DFT results

Task: estimate the r2SCAN result for the (100) surface of TiNiGe2 (space group Pmn21) (3.9 Å film).
Answer: density of electronic states g(E) within roughly 0.2 eV on either side of the Fermi level 0.466 states/eV per atom

Task: estimate the PBE result for a (001)-oriented surface of metallic silver (Ag) (6.1 Å thin film).
Answer: density of electronic states g(E) within roughly 0.2 eV on either side of the Fermi level 0.342 states/eV per atom

Q: What does vdW-DF-cx give for FeCo2Ni(110) surface (space group P4/mmm, #123) (5.2 Å thin film)?
A: The density of electronic states g(E) within roughly 0.2 eV on either side of the Fermi level is 1.390 states/eV per atom, the spin polarization around the Fermi energy is -78.62 % and the maximum local spin moment is 2.845 μ_B.

Q: What does PBEsol give for Ti2HfCN2 (space group Imm2, #44)?
A: The density of electronic states g(E) within roughly 0.2 eV on either side of the Fermi level is 0.360 states/eV per atom.

Q: What does PBE give for rock-salt hafnium(III) nitride(001) surface (space group Fm-3m, #225) (6.8 Å thin film)?
A: The density of electronic states g(E) within roughly 0.2 eV on either side of the Fermi level is 0.350 states/eV per atom.

Task: estimate the PBE result for the (100) surface of Cu2TlSe2 (space group I4/mmm) (5.7 Å film).
Answer: density of electronic states g(E) within roughly 0.2 eV on either side of the Fermi level 0.510 states/eV per atom

Q: What does PBE give for a (0001)-cut slab of titanium (Ti) (t ≈ 14 Å, outermost Ti atoms replaced with Ag)?
A: The density of electronic states g(E) within roughly 0.2 eV on either side of the Fermi level is 1.019 states/eV per atom.

Task: estimate the PBEsol result for the (11-20) surface of ZrTi2NbN4 (space group R3m) (4.6 Å film).
Answer: density of electronic states g(E) within roughly 0.2 eV on either side of the Fermi level 0.595 states/eV per atom

Q: What does PBEsol give for Ag2CuSn (space group P21/m)?
A: The density of electronic states g(E) within roughly 0.2 eV on either side of the Fermi level is 0.251 states/eV per atom.

Q: What does vdW-DF2 give for the (100) surface of MgPb (space group C2/m) (5.5 Å film) (remark: doubtful)?
A: The density of electronic states g(E) within roughly 0.2 eV on either side of the Fermi level is 0.489 states/eV per atom.

Task: estimate the r2SCAN+SOC result for the (11-20) surface of Nb2CSb MAX phase (space group P63/mmc) (5.0 Å film).
Answer: density of electronic states g(E) within roughly 0.2 eV on either side of the Fermi level 0.686 states/eV per atom

Q: What does PBEsol give for pyrite palladium diselenide(100) surface (12.4 Å thin film)?
A: The density of electronic states g(E) within roughly 0.2 eV on either side of the Fermi level is 0.466 states/eV per atom.

Task: estimate the LDA result for the (100) surface of LaIr2Si2 (space group P4/nmm) (8.4 Å film).
Answer: density of electronic states g(E) within roughly 0.2 eV on either side of the Fermi level 0.528 states/eV per atom

Q: What does PBE give for GeBi2S2Te2 (space group R-3m, #166)?
A: The density of electronic states g(E) within roughly 0.2 eV on either side of the Fermi level is 0.055 states/eV per atom.

Q: What does PBE give for the (010) surface of ZrWGe2Si2 (space group Amm2) (4.8 Å film)?
A: The density of electronic states g(E) within roughly 0.2 eV on either side of the Fermi level is 0.681 states/eV per atom.

Q: What does PBEsol give for HfSnSe4(001) surface (space group I41/a, #88) (3.4 Å thin film) (remark: doubtful)?
A: The density of electronic states g(E) within roughly 0.2 eV on either side of the Fermi level is 0.588 states/eV per atom.

Q: What does PBEsol give for hcp elemental cadmium(0001) surface (space group P63/mmc, #194) (10.6 Å thin film) (remark: doubtful)?
A: The density of electronic states g(E) within roughly 0.2 eV on either side of the Fermi level is 0.205 states/eV per atom.

Task: estimate the LDA result for a (001)-oriented surface of copper disulphide (CuS2) (space group Pa-3, #205) (5.7 Å thin film).
Answer: density of electronic states g(E) within roughly 0.2 eV on either side of the Fermi level 0.831 states/eV per atom

Q: What does WC give for a (10-10)-cut slab of palladium (Pd) (~9 Å thick)?
A: The density of electronic states g(E) within roughly 0.2 eV on either side of the Fermi level is 1.648 states/eV per atom.

Task: estimate the LDA result for the (001) surface of B20 NiSi (space group P213) (6.7 Å film).
Answer: density of electronic states g(E) within roughly 0.2 eV on either side of the Fermi level 0.370 states/eV per atom

Q: What does PBE give for a (11-20)-cut slab of MgAl (film thickness ~9 Å, {110}-oriented with respect to the parent cubic axes, Pb in place of the outermost Mg) (remark: doubtful)?
A: The density of electronic states g(E) within roughly 0.2 eV on either side of the Fermi level is 0.415 states/eV per atom.

Q: What does LDA give for the (10-10) surface of Ti3CN2 (space group P-3m1) (10.5 Å film)?
A: The density of electronic states g(E) within roughly 0.2 eV on either side of the Fermi level is 0.421 states/eV per atom.

Q: What does MS2 give for the (001) surface of rock-salt TaC (space group Fm-3m) (8.9 Å film)?
A: The density of electronic states g(E) within roughly 0.2 eV on either side of the Fermi level is 0.299 states/eV per atom.

Task: estimate the vdW-DF-cx result for rutile-type palladium difluoride(100) surface (7.2 Å thin film).
Answer: density of electronic states g(E) within roughly 0.2 eV on either side of the Fermi level 0.788 states/eV per atom

Task: estimate the PBEsol result for Li2Ag(11-20) surface (space group R3m, #160) (5.9 Å thin film).
Answer: density of electronic states g(E) within roughly 0.2 eV on either side of the Fermi level 0.337 states/eV per atom

Task: estimate the PBEsol result for a (010) film of NiCu2 (about 7 Å thick, with Al for the outermost Cu).
Answer: density of electronic states g(E) within roughly 0.2 eV on either side of the Fermi level 0.504 states/eV per atom

Q: What does rSCAN give for AlCu (space group P-6m2, #187)?
A: The density of electronic states g(E) within roughly 0.2 eV on either side of the Fermi level is 0.221 states/eV per atom and the mean magnitude of the group velocity on the Fermi surface is 8.583 10⁵ m/s.

Task: estimate the PW91 result for beta-tin elemental silicon (space group I41/amd, #141).
Answer: density of electronic states g(E) within roughly 0.2 eV on either side of the Fermi level 0.352 states/eV per atom and mean magnitude of the group velocity on the Fermi surface 12.57 10⁵ m/s

Task: estimate the PBE result for Zr2CN(10-10) surface (space group P-3m1, #164) (5.6 Å thin film).
Answer: density of electronic states g(E) within roughly 0.2 eV on either side of the Fermi level 0.816 states/eV per atom

Task: estimate the PBE result for TiCrC2(10-10) surface (space group R-3m, #166) (4.3 Å thin film) (remark: doubtful).
Answer: density of electronic states g(E) within roughly 0.2 eV on either side of the Fermi level 0.784 states/eV per atom

Q: What does PBE give for Na2CdPb (space group F-43m, #216)?
A: The density of electronic states g(E) within roughly 0.2 eV on either side of the Fermi level is 0.220 states/eV per atom and the mean magnitude of the group velocity on the Fermi surface is 6.871 10⁵ m/s.

Task: estimate the PBE result for a 2D slab of PtCdSb3 (space group I4mm, #107) (N = 3 layers).
Answer: density of electronic states g(E) within roughly 0.2 eV on either side of the Fermi level 0.512 states/eV per atom